Simulation summary

* HfCl4 in C2/c: PET-OMat-S+D3(BJ) (machine-learned potential) energy of formation -2.14 eV per atom [measured: HfCl4 (P2/c): formation enthalpy -991 kJ/mol]
* trigonal In4Se3S in P3m1: TPSS (remark: doubtful: it includes the strain energy of another functional's geometry) energy of formation -0.50 eV per atom
* half-Heusler YPdBi: SevenNet-l3i5 (machine-learned potential) energy of formation -0.95 eV per atom
* cubic K3LaCl6 in Fm-3m: r2SCAN energy of formation -2.34 eV per atom
* rhombohedral PbB2SiO6 in R-3: r2SCAN (remark: doubtful: it includes the strain energy of another functional's geometry) energy of formation -2.45 eV per atom
* orthorhombic CuGaSTe in Aem2: PET-MAD-S 1.6 (machine-learned potential) energy of formation -0.46 eV per atom
* monoclinic Ga3AlAs3Sb in Pm: PET-OMat-S (machine-learned potential) energy of formation -0.29 eV per atom
* tetragonal Ba2HfZrO6 in P4/mmm: PBEsol energy of formation -3.39 eV per atom
* monoclinic GaSb3Te6 in Cm: PBE+D3(BJ) energy of formation -0.13 eV per atom
* tetragonal MnFe2Ni9 in P4/mmm: MACE-MPA-0 (machine-learned potential) energy of formation -0.11 eV per atom
* hexagonal Ge3Si3N8 in P-6: LDA energy of formation -0.92 eV per atom
* monoclinic Hg2SSe in Cm: MS2 (remark: doubtful: it includes the strain energy of another functional's geometry) energy of formation -0.18 eV per atom
* PdTa2S4Se2, sheet: r2SCAN (remark: doubtful: it includes the strain energy of another functional's geometry) energy of formation -0.89 eV per atom
* orthorhombic Ho3Ni2Al9 in Immm: PBE energy of formation -0.51 eV per atom
* tetragonal Na2HgI4 in I-4: MS2 (remark: doubtful: it includes the strain energy of another functional's geometry) energy of formation -0.98 eV per atom
* tetragonal HfZrO4 in I41/a: LDA (remark: doubtful: it includes the strain energy of another functional's geometry) energy of formation -3.92 eV per atom
* Ag2TaNbO6 in P4/mmm: SevenNet-0 (machine-learned potential) energy of formation -1.89 eV per atom
* trigonal VTiSSe3 in P3m1: MACE-MPA-0 (machine-learned potential) (remark: doubtful: it includes the strain energy of another functional's geometry) energy of formation -0.91 eV per atom
* Au3InGe4 in P-3m1: PBEsol energy of formation 0.06 eV per atom
* rhombohedral HfCrNO in R3m: rSCAN (remark: doubtful: it includes the strain energy of another functional's geometry) energy of formation -1.69 eV per atom
* Zn2SSe in R-3m: LDA (remark: doubtful: it includes the strain energy of another functional's geometry) energy of formation -0.55 eV per atom
* NbMoPt2 in Pmm2: PBEsol+SOC (remark: doubtful: it includes the strain energy of another functional's geometry) energy of formation -0.51 eV per atom
* orthorhombic Pb3HfNb2O9 in Cmmm: PBEsol energy of formation -2.27 eV per atom
* monoclinic RhCoCuNi in Cm: PBE energy of formation 0.09 eV per atom